Computed values

Within DD-PBE0 on HSE06 geometries, Li on Ga's site next to Si on Ga's site in beta-Ga2O3 in C2/m (charge 0, spin 1/2, on the Ga site with 4 O at a mean 1.84 Å and the Ga site with 4 O at a mean 1.84 Å, about C1 symmetry, nucleus: O with 3 Ga at 1.85 to 1.99 Å, 2.53 Å from the atom with the most spin) is found to have a ¹⁷O Fermi contact term of -28.7 MHz, a uniaxial hyperfine constant b of the oxygen-17 nucleus (A∥ = a + 2b) of -19.1 MHz, an e²qQ/h for ¹⁷O of 3.97 MHz and a net unpaired spin inside the atomic Voronoi polyhedron of 0.106 electrons.
Within r2SCAN on HSE06 geometries, the Sc_Hf-Ta_Hf associate in ordered Hf0.5Zr0.5O2 in Pc (polar orthorhombic phase, Hf and Zr in alternate (001) planes, charge +1, spin 1/2, about C1 symmetry, nucleus: O with 1 Hf at 2.02 Å, 1 Zr at 2.13 Å and 1 Sc at 2.15 Å, 2.68 Å from the atom with the most spin) (remark: in a test radical the isotropic part was over 25% off the all-electron value) is found to have a ¹⁷O Fermi contact term of -12.2 MHz and a uniaxial hyperfine constant b of the oxygen-17 nucleus (A∥ = a + 2b) of -13.1 MHz.
Within HSE06, germanium-site vanadium in rutile GeO2 (charge 0, spin 1/2, about D2h symmetry, nucleus: O with 3 Ge at 1.87 to 1.92 Å, 3.45 Å from the atom with the most spin, mean of 4 alike) is found to have a ¹⁷O Fermi contact term of -2.25 MHz, a uniaxial hyperfine constant b of the oxygen-17 nucleus (A∥ = a + 2b) of -0.50 MHz, an e²qQ/h for ¹⁷O of 8.01 MHz, a ηQ of 0.06, a net unpaired spin inside the atomic Voronoi polyhedron of 0.002 electrons and a p-orbital spin population in the atom's PAW sphere of 0.002 electrons.
Within PBEsol on HSE06 geometries, the Co_Ti defect in anatase TiO2 (charge -1, spin 2, about Cs symmetry, nucleus: O with 2 Ti at 1.87 to 1.88 Å and 1 Co at 2.09 Å, 2.09 Å from the atom with the most spin) is found to have a ¹⁷O Fermi contact term of -11.1 MHz, a uniaxial hyperfine constant b of the oxygen-17 nucleus (A∥ = a + 2b) of -3.73 MHz, an e²qQ/h for ¹⁷O of 1.34 MHz and a net unpaired spin inside the atomic Voronoi polyhedron of 0.106 electrons.
The Ga_Zr defect in monoclinic ZrO2 (charge 0, spin 1/2, about C1 symmetry, nucleus: O with 1 Ga at 1.91 Å and 2 Zr at 2.03 to 2.15 Å, 2.74 Å from the atom with the most spin) was studied in r2SCAN on HSE06 geometries (remark: a lower, rearranged state exists; in a test radical the isotropic part was over 25% off the all-electron value), where its ¹⁷O Fermi contact term equals -5.51 MHz and its uniaxial hyperfine constant b of the oxygen-17 nucleus (A∥ = a + 2b) equals -5.67 MHz.
Within HSE06, the B_Mg-Ga_Mg associate in MgO in Fm-3m (charge +1, spin 1/2, about Cs symmetry, nucleus: O with 5 Mg at 1.97 to 2.05 Å, 2.76 Å from the atom with the most spin) (remark: this charge is never the stable one) is found to have a ¹⁷O Fermi contact term of -41.2 MHz, a uniaxial hyperfine constant b of the oxygen-17 nucleus (A∥ = a + 2b) of -4.55 MHz, an e²qQ/h for ¹⁷O of 1.58 MHz, a ηQ of 0.16, a net unpaired spin inside the atomic Voronoi polyhedron of 0.041 electrons and an atomic s spin population ρs (PAW sphere) of 0.005 electrons.
The Hf_Al-La_Al associate in α-Al2O3 (charge +2, spin 1/2, about C1 symmetry, nucleus: O with 4 Al at 1.83 to 1.97 Å, 2.73 Å from the atom with the most spin) was studied in r2SCAN on HSE06 geometries (remark: in a test radical the isotropic part was over 25% off the all-electron value), where its ¹⁷O Fermi contact term equals -5.42 MHz and its uniaxial hyperfine constant b of the oxygen-17 nucleus (A∥ = a + 2b) equals -5.72 MHz.
The Cu_Zn-In_Zn associate in wurtzite ZnO (charge +1, spin 1/2, about C1 symmetry, nucleus: O with 4 Zn at 1.96 to 1.97 Å, 5.03 Å from the atom with the most spin) was studied in PBEsol on HSE06 geometries, where its ¹⁷O Fermi contact term equals -1.92 MHz, its uniaxial hyperfine constant b of the oxygen-17 nucleus (A∥ = a + 2b) equals -1.54 MHz, its e²qQ/h for ¹⁷O equals -0.52 MHz and its net unpaired spin inside the atomic Voronoi polyhedron equals 0.009 electrons.
Within HSE06, the Nb_Hf-S_O associate in monoclinic HfO2 (charge -1, spin 1, on the O site with 3 Hf at a mean 2.08 Å, about C1 symmetry, nucleus: O with 2 Hf at 2.02 to 2.05 Å and 1 Nb at 2.16 Å, 2.16 Å from the atom with the most spin) is found to have a ¹⁷O Fermi contact term of 2.00 MHz, a uniaxial hyperfine constant b of the oxygen-17 nucleus (A∥ = a + 2b) of -1.49 MHz, a net unpaired spin inside the atomic Voronoi polyhedron of 0.058 electrons, an atomic s spin population ρs (PAW sphere) of -0.001 electrons and a p-orbital spin population in the atom's PAW sphere of 0.008 electrons.
The O_i-O_i associate in cubic Y2O3 in Ia-3 (charge +1, spin 1/2, about C1 symmetry, nucleus: O with 4 Y at 2.27 to 2.32 Å, 2.68 Å from the atom with the most spin) was studied in HSE06, where its ¹⁷O Fermi contact term equals -2.95 MHz, its uniaxial hyperfine constant b of the oxygen-17 nucleus (A∥ = a + 2b) equals -4.86 MHz, its e²qQ/h for ¹⁷O equals -0.79 MHz, its ηQ equals 0.61, its net unpaired spin inside the atomic Voronoi polyhedron equals 0.026 electrons and its atomic s spin population ρs (PAW sphere) equals 0.001 electrons.
Within PBEsol on HSE06 geometries, the Ru_Ti defect in antiferrodistortive SrTiO3 (charge +1, spin 3/2, about C1 symmetry, nucleus: O with 1 Ru at 1.94 Å, 1 Ti at 2.01 Å and 2 Sr at 2.67 to 2.74 Å, 1.94 Å from the atom with the most spin) (remark: some of the distortion may be the host's own) is found to have a ¹⁷O Fermi contact term of -0.56 MHz, a uniaxial hyperfine constant b of the oxygen-17 nucleus (A∥ = a + 2b) of 3.55 MHz, an e²qQ/h for ¹⁷O of -3.47 MHz and a net unpaired spin inside the atomic Voronoi polyhedron of 0.141 electrons.
La on Hf's site next to P on Si's site in HfSiO4 in I41/amd (charge -1, spin 1/2, about C1 symmetry, nucleus: O with 1 Si at 1.63 Å and 2 Hf at 2.11 to 2.26 Å, 3.21 Å from the atom with the most spin) was studied in r2SCAN on HSE06 geometries (remark: this charge is never the stable one; in a test radical the isotropic part was over 25% off the all-electron value), where its ¹⁷O Fermi contact term equals -13.9 MHz and its uniaxial hyperfine constant b of the oxygen-17 nucleus (A∥ = a + 2b) equals -2.30 MHz.
The Sn_Si-Cu_i associate in alpha-quartz SiO2 (charge 0, spin 1/2, about C1 symmetry, nucleus: O with 1 Si at 1.61 Å, 1 Cu at 1.97 Å and 1 Sn at 2.10 Å, 2.1 Å from the atom with the most spin) was studied in r2SCAN on HSE06 geometries (remark: this charge is never the stable one; in a test radical the isotropic part was over 25% off the all-electron value), where its ¹⁷O Fermi contact term equals -17.1 MHz and its uniaxial hyperfine constant b of the oxygen-17 nucleus (A∥ = a + 2b) equals -1.79 MHz.
Within HSE06, the Zn_Sn defect in rutile SnO2 in P4_2/mnm (charge +1, spin 3/2, about Cs symmetry, nucleus: O with 2 Sn at 2.15 to 2.16 Å and 1 Zn at 2.36 Å, with the most spin, mean of 2 alike) (remark: a lower, rearranged state exists) is found to have a ¹⁷O Fermi contact term of -16.5 MHz, a uniaxial hyperfine constant b of the oxygen-17 nucleus (A∥ = a + 2b) of -44.9 MHz, an e²qQ/h for ¹⁷O of -14.3 MHz, a ηQ of 0.39, a net unpaired spin inside the atomic Voronoi polyhedron of 0.932 electrons and an atomic s spin population ρs (PAW sphere) of 0.013 electrons.